crystal  symmetry  case  functional  remark  result
cubic Al1 Os1  Pm3̄m  unsupported nanowire of diameter 0.59 nm with its axis along [100], made, 6 atoms per unit cell, composition Al₃Os₃  r2SCAN  magnetic here, unlike the bulk, perhaps spuriously; its moments gain little, and may vanish with more k-points  Fermi-level DOS per atom 0.651 states/(eV atom)
single interstitial In atom in a-Ru₄₆W₂₈N₂₆  -  initial guess: largest voids, structure relaxed, mean across sites  r2SCAN  a learned potential made the glass  electrons lost by In at its resting site (Bader analysis) 0.64 e; V_Bader(In) at the energy minimum 16.3 Å3; local moment on the In atom at its resting site 0 μB; separation of the indium atom from its closest neighbor in the relaxed state 2.44 Å
Si replacing Ta at the (101̄2) twin boundary in TaN with the WC structure  -  1 solute atom per 0.69 nm²  RPBE  not checked against measurements  change in ideal work of separation per segregant atom, Rice-Wang thermodynamic model, segregant remaining at its as-fractured site (negative if embrittling) -0.70 eV
monoclinic hafnium dioxide  P2₁/c  Ca_Hf–C_O pair, charge -1, spin 1/2, on the O site with 3 Hf at a mean 2.08 Å, about C1 symmetry, nucleus: O with 1 C at 1.47 Å and 3 Hf at 2.19 to 2.23 Å, 1.47 Å from the atom with the most spin  PBEsol on HSE06 geometries  -  Fermi contact hyperfine coupling a_iso of ¹⁷O -5.03 MHz; ¹⁷O anisotropic HFCC A_aniso (A∥ = A_iso + 2A_aniso) -11.6 MHz; ¹⁷O quadrupolar coupling constant CQ -6.64 MHz; net unpaired spin inside the atomic Voronoi polyhedron 0.073 electrons
H-terminated Si(100)-(2×1), one H per dimer atom  -  etch step (*Si)SiF3 + HF(g) + NH3(g) → *SiH + NH3(g) + SiF4(g) (HF breaking the last Si-Si back bond, with NH3 as the proton's relay; once the site has reacted with 2 HF), 1.18 nm² slab cell  rev-vdW-DF2//r2SCAN+rVV10  r2SCAN+rVV10 missed its lab check on barriers; a higher saddle may lie on the way  energy barrier from the adsorbed state 0.64 eV
intermediate in the aqueous cleavage of the Ga-O bond of Ga(OH)2(H2O)-OSn(OH)3 (a cluster model of an oxide of In, Ga, Zn or Sn, such as IGZO or ITO) by HF  -  3 further explicit waters, etchant at 1 mol/L, a path on which the metal first binds the new group; at this point: with the bond whole and a new group other than water on the metal  B3LYP-D4/C-PCM  -  angle between the newly bound group and the leaving group at the reaction center 122 degrees
Al(CH₃)₂Cl₂* → Al(CH₃)Cl₂* + CH₃* step on Al-terminated D0₂₃ ZrAl₃(110)  -  -  rev-vdW-DF2  the saddle is mainly another motion than the bond's breaking; further bonds break past the saddle  Al-C bond length in the transition state (breaking bond) 1.96 Å; magnitude of the TS imaginary frequency with the slab atoms held fixed 63 cm^-1; net charge on the adsorbate at the saddle point (Bader partitioning) -1.01 e; zero-point energy correction to the forward activation energy -0.01 eV
amorphous oxide of Ga and Zn in the atomic ratio 2:1  -  O atom (neighbours Ga at 1.82 Å (which has 5 O), Zn at 1.90 Å (4 O), Zn at 1.94 Å (4 O)), quenched structure 3, no defects, broadening of 1 eV, energy axis shifted so the ZnO peak matches experiment  r2SCAN with half a core hole  such values missed their lab check; a learned potential made the glass  O K-edge absorption threshold (taken at a cross-section of 0.25 Mb) 532.27 eV; center of gravity of the O K-edge absorption from 528 to 548 eV 539.10 eV; position of the 1st of 2 absorption peaks at the O K edge 538.5 eV; absorption peak position E_peak at the O K edge (peak 2 of 2) 542.1 eV
BN in the cubic F-43m structure with 1.56% of the B atoms replaced by Sn (1.3×10²¹ cm⁻³)  -  periodically repeated neutral dopants, lattice constants fixed at the undoped r2SCAN values, no SOC  r2SCAN  not checked against measurements  rigid-band Fermi level above the CBM of the pristine host at the same electron density 0.480 eV; g(EF) of the undoped host in the rigid-band model at equal electron concentration 4.4e+21 per eV per cm³
GaInS₃ monolayer, α-In₂Se₃ structure, sulfur-gallium-sulfur-indium-sulfur from the bottom  -  reversed form, fourfold metal above, in the cell of the polar form with fourfold metal below  PBEsol  not checked against measurements  total-energy difference E − E(polar) 440.50 meV per 5-atom cell; vacuum-to-vacuum electrostatic potential step (top minus bottom) 1.287 V
P diffusion along the (21-31) twin boundary in hcp Ru  -  -  RPBE  the same calculation in r2SCAN missed its lab check; may depend on the cell's width  activation energy difference relative to bulk diffusion, along the easiest direction -1.97 eV; ΔQ + E_seg for the direction of lowest activation energy, with ΔQ = Qgb − Q_bulk -3.92 eV
amorphous-phase Ga₂O₃  -  O atom (neighbours Ga at 1.85 Å (which has 4 O), Ga at 1.87 Å (4 O), Ga at 1.95 Å (5 O); 3.12 Å from the defect) at an O vacancy (charge 0; the missing O was bonded to 3 Ga; nearest metals Ga at 1.6 Å, Ga at 1.7 Å, Ga at 1.8 Å, Ga at 3.2 Å and Ga at 3.4 Å)  r2SCAN  not checked against measurements; a learned potential made the glass; with the core hole its sign may differ  initial-state O 1s core-level shift (CLS) from the mean O binding energy in the defect-free film 0.04 eV; defect-induced initial-state shift in the O 1s binding energy of the same atom 0.25 eV
hexagonal dipalladium silicide (Pd₂Si)  P6̄2m  osmium interstitial migration  RPBE on r2SCAN geometries  not checked against measurements  energy of the true interstitial relative to the lowest-energy configuration, in which it occupies a host site 0.28 eV
antipolar orthorhombic Pbca Hf₀.₅Zr₀.₅O₂ with a strontium cation fraction of 3.12% and a compensating oxygen-vacancy concentration of 1.56% of O sites  -  εxx = εyy = 0% referred to the polar phase's (111) plane, this phase's own lowest-energy orientation, one SQS realization, Zr₁₆Hf₁₅SrO₆₃  LDA  not checked against measurements  short lattice constant of the pseudocubic cell 4.987 Å; intermediate pseudocubic lattice parameter 5.044 Å; longest edge of the pseudocubic cell 5.208 Å
Al3Sc  Pm-3m  L12 structure, under a constant hydrostatic pressure of 4 GPa, in shear on (111) along [11-2], other stresses relaxed, stress and strain counted from the hydrostatic state  r2SCAN  -  volume strain εV under 1.4% applied shear strain 0.0 %; volume strain εV under 3.5% applied shear strain 0.1 %; volume strain εV under 7% applied shear strain 0.3 %; volume strain εV under 10.5% applied shear strain 0.6 %; volume strain εV under 14% applied shear strain 1.1 %; volume strain εV under 17.5% applied shear strain 1.7 %
Sn_i in a-SiOCN:H (11% H)  -  defect charge +2, energetically preferred site of each cell, arithmetic mean over cells  r2SCAN  this method missed its lab check; the glass is a bond-switching model  nearest-neighbor distance of Sn 2.32 Å
a-HfO₂-coated a-In₂O₃  -  Hf atom (bonded to 6 O at 1.94 to 2.45 Å and 1 S at 2.74 Å; bonded to the added S; 3.4 Å into the amorphous HfO2 from the interface) at an O vacancy with added S (charge +2; 2.6 Å into the amorphous HfO2 from the interface) in a stack  HSE06 ΔSCF  atoms' shifts narrowly missed their lab check; one small model of the interface; includes a wider rearrangement of the stack; the frozen core made Hf's shifts 21% too large in test molecules  Hf 4f binding energy shift relative to the average inside the defect-free amorphous HfO₂ -0.33 eV
Zr adatom on a freestanding h-BN monolayer  -  -  dielectric-dependent range-separated hybrid r2SCAN  the conduction band edge is a weakly bound state; a charge is only barely stable; such values missed their lab check  (+2/+1) defect level below the bottom of the conduction band 7.67 eV
Ge(111), with one F on each top Ge atom  -  etch step (*Ge)3GeF + H(g) → (*Ge)2GeHF + *Ge• (H• breaking the Ge-Ge back bond), 1.25 nm² cell  r2SCAN+rVV10  -  bond length d_Ge–H in the product for the bond formed in the reaction 1.53 Å
alpha-quartz silicon dioxide  -  Kᵢ–C_Si pair, charge 0, spin 1/2, about C1 symmetry, nucleus: C with 3 O at 1.31 to 1.38 Å and 1 K at 3.04 Å, part of the defect and with the most spin  PBEsol on HSE06 geometries  -  ¹³C Fermi contact term a 428 MHz; b(¹³C) (where A∥ = a + 2b) 63.4 MHz; net unpaired spin inside the atomic Voronoi polyhedron 0.624 electrons
bare wurtzite ZnO(10-10)  -  ligand transfer O* + BF3 → O-BF2* + F*, which hands F to a top Zn atom (originally bonded to 3 O), 1.34 nm² cell  transition-state theory on rev-vdW-DF2//r2SCAN+rVV10  not checked against measurements; a higher saddle may lie on the way; the saddle covers only a later part of the step  log10 of the rate constant (s⁻¹) from the adsorbed state at 150 °C 7.7; log10 of the rate constant (s⁻¹) from the adsorbed state at 250 °C 8.8; log10 of the rate constant (s⁻¹) from the adsorbed state at 350 °C 9.5
4-atom tungsten nucleus on the clean IrO₂(110) surface  -  most stable isomer not lying flat on the surface  r2SCAN+rVV10  may include a change of the surface itself; the thin slab distorts  d_min(W-W) in the cluster 2.39 Å; shortest bond length to surface O 1.93 Å; Σq_Bader over the cluster atoms 3.82 e; net spin magnetisation of the cluster by Hirshfeld partitioning 0.0 μB; E_adh (vs. isolated cluster at its as-adsorbed geometry, positive if bound) 17.58 eV
clean platinum (111) surface  -  ordered monolayer of the thiol C11H24OS (R-SH → RS* + ½ H2, R = 11-hydroxyundecyl), areal density 5 nm⁻², 1-molecule supercell  r2SCAN+rVV10 on rev-vdW-DF2 geometries  not checked against measurements  grafting energy per molecule from the vapour onto the ungrafted surface (favourable when negative) -2.53 eV; work function of the bare surface 5.84 eV
θ-aluminium oxide  -  Hᵢ–Mg_Al pair, charge +1, spin 1/2, on the Al site with 6 O at a mean 1.93 Å, about C1 symmetry, nucleus: Al with 6 O at 1.87 to 1.98 Å, 1.98 Å from the atom with the most spin  r2SCAN on HSE06 geometries  HSE06, which gave the structure, may spread the hole too far  ²⁷Al nuclear quadrupole coupling constant (NQCC) 3.92 MHz; net unpaired spin inside the atomic Voronoi polyhedron -0.006 electrons